First-principles data

compound	symmetry	theory	remark	result
BaLa4	I4/mmm	PET-OMat-S (machine-learned potential)	-	shear modulus (Hill average) 10.71 GPa; Young's modulus (Hill average) 26.82 GPa; elastic constant C11 37.06 GPa; elastic constant C12 4.91 GPa; elastic constant C13 12.69 GPa; elastic constant C33 27.51 GPa
Fe12Pd3Pt	Im-3m	EAM (force field)	-	shear modulus (Hill average) 45.04 GPa; Young's modulus (Hill average) 122.3 GPa; highest zone-centre vibration of the computed cell 251.9 cm⁻¹; energy of mixing from Fe3Pt and Fe3Pd in the Pm-3m structure 7.891 meV/atom; Poisson's ratio (Hill average) 0.358
TaCo2B4	Immm	PET-OMat-S (machine-learned potential)	-	shear modulus (Hill average) 176.0 GPa; Young's modulus (Hill average) 440.0 GPa; Poisson's ratio (Hill average) 0.250; longitudinal speed of sound in a polycrystal 7.441 km/s; transverse speed of sound in a polycrystal 4.296 km/s; elastic Debye temperature 695.6 K
NaMgCuF6	P312	PBEsol	-	shear modulus (Hill average) 21.69 GPa; Young's modulus (Hill average) 55.45 GPa; elastic constant C11 101.5 GPa; elastic constant C12 42.86 GPa; elastic constant C13 23.38 GPa; elastic constant C33 40.85 GPa
SrNi5P2	Immm	PET-OMat-S (machine-learned potential)	-	shear modulus (Hill average) 57.36 GPa; Young's modulus (Hill average) 146.8 GPa; Poisson's ratio (Hill average) 0.279; longitudinal speed of sound in a polycrystal 5.315 km/s; transverse speed of sound in a polycrystal 2.942 km/s; elastic Debye temperature 406.1 K
La6BiSbO6	Cm	MACE-MPA-0+D3(BJ) (machine-learned potential)	-	shear modulus (Hill average) 31.70 GPa; Young's modulus (Hill average) 84.14 GPa; highest zone-centre vibration of the computed cell 439.5 cm⁻¹; energy of mixing from La3BiO3 and La3SbO3 in the C2/m structure 2.347 meV/atom; Poisson's ratio (Hill average) 0.327; longitudinal speed of sound in a polycrystal 4.238 km/s
GaAl2P2As	I-4m2	GFN1-xTB (tight binding)	-	shear modulus (Hill average) 34.69 GPa; Young's modulus (Hill average) 89.02 GPa; elastic constant C11 122.2 GPa; elastic constant C12 30.07 GPa; elastic constant C13 52.94 GPa; elastic constant C33 98.91 GPa
ordered Bi2Te0.5Se2.5	Cm	SevenNet-0+D3(BJ) (machine-learned potential)	-	shear modulus (Hill average) 12.03 GPa; Young's modulus (Hill average) 32.52 GPa; highest zone-centre vibration of the computed cell 166.2 cm⁻¹; energy of mixing from Bi2Te3 and Bi2Se3 in the R3m structure -3.619 meV/atom; Poisson's ratio (Hill average) 0.352
In3BN4	P63mc	GFN1-xTB (tight binding)	-	shear modulus (Hill average) 42.33 GPa; Young's modulus (Hill average) 112.0 GPa; elastic constant C11 163.7 GPa; elastic constant C12 91.38 GPa; elastic constant C13 61.45 GPa; elastic constant C33 196.4 GPa
In3GaTe2Se2	Pm	MACE-MPA-0+D3(BJ) (machine-learned potential)	-	shear modulus (Hill average) 13.61 GPa; Young's modulus (Hill average) 34.41 GPa; highest zone-centre vibration of the computed cell 236.7 cm⁻¹; energy of mixing from In3GaSe4 and In3GaTe4 in the R3m structure 5.767 meV/atom; Poisson's ratio (Hill average) 0.264
HfZr3Ti4Mn4Ru4	P-43m	MACE-MPA-0 (machine-learned potential)	-	shear modulus (Hill average) 73.58 GPa; Young's modulus (Hill average) 192.4 GPa; highest zone-centre vibration of the computed cell 267.1 cm⁻¹; energy of mixing from ZrTiMnRu and HfTiMnRu in the F-43m structure 0.019 meV/atom; Poisson's ratio (Hill average) 0.308; longitudinal speed of sound in a polycrystal 5.605 km/s
Hf2ScPdCu2Zn3	Amm2	SevenNet-0 (machine-learned potential)	-	shear modulus (Hill average) 22.48 GPa; Young's modulus (Hill average) 63.38 GPa; highest zone-centre vibration of the computed cell 183.8 cm⁻¹; energy of mixing from Hf3PdCu2Zn3 and Sc3PdCu2Zn3 in the P-62m structure -3.050 meV/atom; Poisson's ratio (Hill average) 0.410; longitudinal speed of sound in a polycrystal 3.981 km/s
RuCo4AlSi4	Amm2	PET-OMat-S (machine-learned potential)	-	shear modulus (Hill average) 61.39 GPa; Young's modulus (Hill average) 167.1 GPa; highest zone-centre vibration of the computed cell 385.8 cm⁻¹; energy of mixing from RuCo4Al5 and RuCo4Si5 in the Cmmm structure -29.43 meV/atom; Poisson's ratio (Hill average) 0.360; longitudinal speed of sound in a polycrystal 6.367 km/s
LaCeInGe2	Cmmm	MACE-MPA-0 (machine-learned potential)	-	shear modulus (Hill average) 31.11 GPa; Young's modulus (Hill average) 79.58 GPa; highest zone-centre vibration of the computed cell 207.1 cm⁻¹; energy of mixing from La2InGe2 and Ce2InGe2 in the P4/mbm structure 7.340 meV/atom; Poisson's ratio (Hill average) 0.279; longitudinal speed of sound in a polycrystal 3.806 km/s
Mo6Cr7	R-3m	SevenNet-0 (machine-learned potential)	-	shear modulus (Hill average) 51.78 GPa; Young's modulus (Hill average) 145.5 GPa; elastic constant C11 329.4 GPa; elastic constant C12 240.6 GPa; elastic constant C13 210.7 GPa; elastic constant C33 318.6 GPa
CaC2N2S2	C2/c	r2SCAN	-	shear modulus (Hill average) 19.23 GPa; Young's modulus (Hill average) 48.30 GPa; Poisson's ratio (Hill average) 0.256; longitudinal speed of sound in a polycrystal 5.231 km/s; transverse speed of sound in a polycrystal 2.997 km/s; elastic Debye temperature 383.2 K
Sr2Pd3Au3Ga2	C2/m	MACE-MPA-0 (machine-learned potential)	-	shear modulus (Hill average) 22.79 GPa; Young's modulus (Hill average) 61.53 GPa; highest zone-centre vibration of the computed cell 221.8 cm⁻¹; Poisson's ratio (Hill average) 0.350; longitudinal speed of sound in a polycrystal 3.239 km/s; transverse speed of sound in a polycrystal 1.555 km/s
ordered BaSb0.75As0.25	P1	PET-OMat-S (machine-learned potential)	-	shear modulus (Hill average) 14.04 GPa; Young's modulus (Hill average) 35.86 GPa; highest zone-centre vibration of the computed cell 181.1 cm⁻¹; energy of mixing from BaSb and BaAs in the C2/m structure 14.70 meV/atom; Poisson's ratio (Hill average) 0.278; longitudinal speed of sound in a polycrystal 2.961 km/s
ScTiNi	P-62m	SevenNet-0 (machine-learned potential)	-	shear modulus (Hill average) 14.67 GPa; Young's modulus (Hill average) 42.13 GPa; elastic constant C11 130.7 GPa; elastic constant C12 103.6 GPa; elastic constant C13 100.1 GPa; elastic constant C33 116.6 GPa
RhPd4	R-3m	PET-OMat-S (machine-learned potential)	-	shear modulus (Hill average) 52.27 GPa; Young's modulus (Hill average) 142.1 GPa; elastic constant C11 259.0 GPa; elastic constant C12 132.1 GPa; elastic constant C13 115.7 GPa; elastic constant C33 265.4 GPa
Ti5Nb4	Fmmm	PET-MAD-S 1.6 (machine-learned potential)	doubtful: it relaxed to a cell whose proportions differ from the given one's by over 8%	shear modulus (Hill average) 17.71 GPa; Young's modulus (Hill average) 50.46 GPa; highest zone-centre vibration of the computed cell 207.8 cm⁻¹; Poisson's ratio (Hill average) 0.424; longitudinal speed of sound in a polycrystal 4.600 km/s; transverse speed of sound in a polycrystal 1.666 km/s
PtPd5Ag4	P4/mmm	EAM (force field)	-	shear modulus (Hill average) 43.90 GPa; Young's modulus (Hill average) 120.1 GPa; elastic constant C11 240.6 GPa; elastic constant C12 99.24 GPa; elastic constant C13 130.8 GPa; elastic constant C33 173.4 GPa
InAlBP3	Imm2	SevenNet-l3i5+D3(BJ) (machine-learned potential)	doubtful: it relaxed to a cell whose proportions differ from the given one's by over 8%	shear modulus (Hill average) 29.76 GPa; Young's modulus (Hill average) 80.43 GPa; Poisson's ratio (Hill average) 0.351; Vickers hardness (empirical estimate) 4.493 GPa; longitudinal speed of sound in a polycrystal 5.747 km/s; transverse speed of sound in a polycrystal 2.750 km/s
Y7CoIrTe2	Cm	MACE-MPA-0 (machine-learned potential)	-	shear modulus (Hill average) 30.20 GPa; Young's modulus (Hill average) 78.43 GPa; highest zone-centre vibration of the computed cell 176.4 cm⁻¹; energy of mixing from Y7Co2Te2 and Y7Ir2Te2 in the Imm2 structure -0.744 meV/atom; Poisson's ratio (Hill average) 0.298; longitudinal speed of sound in a polycrystal 4.059 km/s